First-principles data

[PET-MAD-S 1.6 (machine-learned potential)] ZnSiBi2 (R3m) (remark: without LO-TO splitting): top optical phonon = 329 cm⁻¹
[Stillinger-Weber (force field)] Zn5S3Te2 (No. 5): volume = 23.4 Å³ per atom
[DFT (PBEsol)] MgHgZnTe3 (No. 44), Cl_Te (next to 2 Hg and 2 Zn), with 16.7% chlorine: lattice constant a = 4.377 Å, lattice constant b = 4.458 Å, lattice constant c = 19.71 Å, mean distance from the doped site to its 4 nearest neighbours = 2.789 Å, change in volume per atom = 0.522 %
[r2SCAN meta-GGA] Zr3NbTi4Si8 (Pmm2): density of states within about 0.4 eV of the Fermi level = 0.518 states/eV per atom
[HSE06 hybrid DFT] Mo2S3Te (No. 11), two-dimensional crystal, number of layers: 2: electron affinity = 4.64 eV
[DFT-LDA] TiTaAl4 (No. 38), (010) facet, film 5.9 angstroms in thickness: density of states within about 0.2 eV of the Fermi level = 0.613 states/eV per atom
[RPBE] BaFe2HfO6 (No. 146), Co_Fe (6-fold site), site fraction 1/6 (remark: doubtful: it includes the strain energy of another functional's geometry): substitution energy = 1.49 eV
[r2SCAN+D3(BJ)] TiMo2TaS8 (No. 25), neutral S_Mo (site 1 of 2), 24-atom simulation cell: mean outward shift of the defect site's first shell of neighbours = 0.100 Å, largest shift of a host atom = 0.212 Å